Simulation summary

[DFT-r2SCAN] monoclinic TiTbO₃F (No. 14): formation energy = -3.79 eV per atom
[r²SCAN+U] monoclinic lithium nickel oxide LiNi₃O₄ (No. 12): formation energy = -1.37 eV per atom
[rev-vdW-DF2] AlTa₃C₂ MAX phase: formation energy = -0.62 eV per atom
[DFT-r2SCAN] Fe3Se4S2 (Pm): formation energy = -0.34 eV per atom
[DFT-r2SCAN] cubic calcium lanthanum telluride Ca₃LaTe₄ (No. 221): formation energy = -1.87 eV per atom
[DFT-r2SCAN] trigonal Sr-Cu-Ag compound Sr₆CuAg (No. 163): formation energy = -0.04 eV per atom
[r²SCAN+rVV10] tetragonal holmium iron germanide HoFe₂Ge₂ (No. 139): formation energy = -0.49 eV per atom
[r²SCAN+rVV10] tetragonal cesium barium bromide Cs₂BaBr₄ (No. 122): formation energy = -2.25 eV per atom
[DFT-HSE06] In3O4 (Fd-3m): formation energy = -1.42 eV per atom
[r²SCAN+U] trirutile-type MoLi₂F₆: formation energy = -2.98 eV per atom
[DFT-HSE06] Ga8BiAs7 (F-43m): formation energy = -0.37 eV per atom
[DFT-r2SCAN] tetragonal technetium cobalt silicide Tc₃Co₄Si (No. 139): formation energy = 0.01 eV per atom